First-principles data

formula; space group; case; method; result
magnesium germanium nitride; R3̄m; +3% (101̄0) biaxial strain; r2SCAN; "lowest optical phonon at the zone centre (negative if imaginary) 178.7 cm⁻¹; mean lattice thermal conductivity at 300 K 11.96 W/(m K); lattice thermal conductivity across the c axis at 300 K 13.43 W/(m K); lattice thermal conductivity along the c axis at 300 K 9.031 W/(m K); mean lattice thermal conductivity at 300 K with a single isotope of each element 12.37 W/(m K)"
ZnGaAlSeTe₃; P1; -; PBEsol; "lowest optical phonon at the zone centre (negative if imaginary) 61.08 cm⁻¹; mean electronic relative permittivity 9.229; long-wavelength refractive index (mean over directions) 3.038"
NbTi₃Sb₂P₂; P3m1; [0001] axis strained by +3%, remaining dimensions unchanged; PBEsol; lowest optical phonon at the zone centre (negative if imaginary) 92.81 cm⁻¹
YOsGe₃; I4mm; -; r2SCAN; lowest optical phonon at the zone centre (negative if imaginary) 88.51 cm⁻¹
AgZn₂InO₄; I4̄2m; uniaxial [110] strain of -3%; PET-MAD-S 1.6 (machine-learned potential); lowest optical phonon at the zone centre (negative if imaginary) 50.20 cm⁻¹
TiMoNiAl; F4̄3m; -; r2SCAN; lowest optical phonon at the zone centre (negative if imaginary) 186.8 cm⁻¹
Zr₃CuPtNiAl₃; P6̄; -; EAM (force field); lowest optical phonon at the zone centre (negative if imaginary) 73.31 cm⁻¹
L1₁-ordered PtCu; -; at a pressure of 6 GPa; r2SCAN; lowest optical phonon at the zone centre (negative if imaginary) 118.7 cm⁻¹
CaPN; P21/m; on the lattice of CaAsN; PBEsol; lowest optical phonon at the zone centre (negative if imaginary) 122.4 cm⁻¹
CsCaTlF₄; I4mm; -; PBEsol; "lowest optical phonon at the zone centre (negative if imaginary) -67.19 cm⁻¹; mean electronic relative permittivity 2.760; long-wavelength refractive index (mean over directions) 1.661; birefringence (extraordinary less ordinary index) 0.008"
Mo₂Ru₄CuAl; R3̄m; -; MACE-MPA-0 (machine-learned potential); lowest optical phonon at the zone centre (negative if imaginary) 84.80 cm⁻¹
CaSe₃; Aea2; -; PBEsol; lowest optical phonon at the zone centre (negative if imaginary) -57.86 cm⁻¹
bismuth sesquioxide; R3̄c; -; PBEsol; lowest optical phonon at the zone centre (negative if imaginary) 80.11 cm⁻¹
LaMo₂Si₂C; P4/mmm; -; HSE12s; lowest optical phonon at the zone centre (negative if imaginary) 132.8 cm⁻¹
NaCoF₆; R3̄; -; r2SCAN; lowest optical phonon at the zone centre (negative if imaginary) 48.11 cm⁻¹
Ta2ZrSi2C5; P3m1; on the lattice of Ta2TiSi2C5; r2SCAN; lowest optical phonon at the zone centre (negative if imaginary) 26.10 cm⁻¹